DFT results

Crystal	Case	Theory	Remark	Result
Si-site vacancy close to the SiO₂/Si₀.₂₅Ge₀.₇₅(001) interface with relaxed Si₀.₂₅Ge₀.₇₅	1.0 Å into the Si0.25Ge0.75 from interface 1, at a site bonded to 1 Ge + 1 O + 2 Si, Fermi level at the VBM of Si0.25Ge0.75, against Si	HSE	one site in one model; includes a wider rearrangement of the stack; not converged with the cell's size; not checked against measurements	E^f (q = -2) 3.39 eV
vacant Si site near the boundary between HfO₂ and a Si(001) substrate	1.6 Å into the Si from interface 2, the lower (001) face of Si against HfO2, at a site bonded to 4 Si, Fermi level at the VBM of Si, against Si	r²SCAN	one site in one model; includes a wider rearrangement of the stack; not checked against measurements	E^f (q = -2) 3.78 eV
c-CH(O)CH₂CH₂CHCHCH₂CH₂CH/Rh(100)	-	RPBE//rev-vdW-DF2	the same calculation in rev-vdW-DF2 missed its lab check	reaction energy to form it from the gases H₂O, CH₄ and H₂ 10.07 eV
interstitial O near the interface of SiO2 on Si0.75Ge0.25(001) strained to Si	0.1 Å into the Si0.75Ge0.25 from interface 1, bonded to 2 Si at charge 0, bonded to 2 Si at charge -2, Fermi level at the VBM of Si0.75Ge0.25, against O2 molecules	HISS	one site in one model; not checked against measurements	E^f (q = 0) -4.23 eV